According to RPBE ΔSCF on r2SCAN+rVV10 geometries, an N atom (bonded to 2 C and Si, and to Cu of the surface) of intact adsorbed SiH3(NEt2) on pristine copper (111) substrate (coverage 1.14 per nm²) (remark: not checked against measurements) has a core-level N 1s binding-energy shift (relative to N bonded to 2 C and Si in gaseous SiH3(NEt2), after adding the adsorbate-free surface's work function) of -0.55 eV.
At the r2SCAN ΔSCF on r2SCAN+rVV10 geometries level, an N atom (in H3N2; bonded to 2 H and N, and to Al of the surface; donating an H bond to N) of the adsorbed product of the step N2H4 → NHNH2* + H* (N2H4 dissociates at a bond to H) on clean AlN(10-10) (coverage 1.08 per nm²) (remark: not checked against measurements; the product may have lower forms) shows a ΔE_B(N 1s) relative to N coordinated by 2 H and one N in N2H4 gas of -0.23 eV, an initial-state N 1s binding energy shift with respect to N bound to 2 H and another N in gaseous N2H4 of 1.89 eV and a core-hole screening contribution to the N 1s binding energy shift with respect to N bound to 2 H and another N in gaseous N2H4 of -2.12 eV.
According to HSE06 ΔSCF on r2SCAN+rVV10 geometries, an N atom (in a molecule with no bond to the surface; bonded to H, N and C; accepting an H bond from O, donating an H bond to O) of intact adsorbed MeNHNH2 on α-cristobalite SiO2(101) with 4.9 single silanols per nm² (coverage 0.61 per nm²) (remark: not checked against measurements) has a core-level N 1s binding-energy shift (relative to N bonded to H, N and C in gaseous MeNHNH2) of 0.59 eV.
According to PBEsol ΔSCF on r2SCAN+rVV10 geometries, an N atom (in C2H6N; bonded to 2 C, and to In of the surface) of the adsorbed product of the step SiMe3(NMe2) → SiMe3* + NMe2* on bare InAs(110) (coverage 0.64 per nm²) (remark: not checked against measurements; the product may have lower forms) has a N 1s core-level shift relative to N bonded to 2 C and one Si in gas-phase SiMe3(NMe2) of -2.12 eV.
According to PBEsol ΔSCF on r2SCAN geometries, an interstitial Li atom next to a B substitutional on Ga in α-GaN (charge +1, atom: N with 1 B at 1.68 Å, 3 Ga at 2.01 to 2.05 Å and 1 Li at 2.29 Å, 1.7 Å from the defect) (remark: such values missed their lab check) has a N 1s core-electron binding energy shift (ΔCEBE) relative to the pristine lattice of 0.68 eV.
At the r2SCAN ΔSCF on r2SCAN+rVV10 geometries level, an N atom (in C3H10NSi; bonded to H and Si, and to 2 Hf of the surface) of reacted SiMe3(NHSiMe3) (split into C3H10NSi (on Hf) and C3H9Si (on O)) on clean (001)-oriented monoclinic HfO2 surface (coverage 0.95 per nm²) (remark: not checked against measurements; the surface is metastable, as it has a lower form; other products may be lower) shows a ΔE_B(N 1s) vs. gas-phase SiMe3(NHSiMe3) N bonded to H and 2 Si of -0.38 eV, an initial-state part of the N 1s shift (relative to N bonded to H and 2 Si in gaseous SiMe3(NHSiMe3)) of 1.22 eV and a final-state (screening) part of the N 1s shift (relative to N bonded to H and 2 Si in gaseous SiMe3(NHSiMe3)) of -1.60 eV.
According to RPBE ΔSCF on r2SCAN+rVV10 geometries, an N atom (bonded to 2 C and Ta; one of 2 alike) of intact adsorbed Ta(NMe2)5 on pristine rhodium (111) substrate (coverage 1.01 per nm²) (remark: not checked against measurements; at best metastable, as a reacted form is lower; the hole is probably overscreened in this small cell; a charge-transfer final state, so the main line may lie higher) has a core-level N 1s binding-energy shift (relative to N bonded to 2 C and Ta in gaseous Ta(NMe2)5, a mean over 5 such atoms, after adding the adsorbate-free surface's work function) of -0.01 eV.
According to PBEsol ΔSCF on HSE06 geometries, an N atom (bonded to 4 Ga at 1.91 to 1.99 Å; 2.3 Å from the defect's centre; 1.6 Å into the GaN from the interface at the Ga face (0001) of GaN) at interstitial H (charge -1; 2.9 Å into the GaN from the interface at the Ga face (0001) of GaN) in a stack of epitaxial Al0.25Ga0.75N on GaN(0001) with no misfit strain relaxation (remark: atoms' shifts narrowly missed their lab check; one small model of the interface; the alloy is an ordered stand-in) has a defect-induced shift in the N 1s binding energy of the same atom of -0.54 eV, an initial-state term of ΔE_B(N 1s) relative to the same atom in the defect-free model of -0.49 eV and a final-state component of the N 1s CLS vs. the same atom in the defect-free cell of -0.05 eV.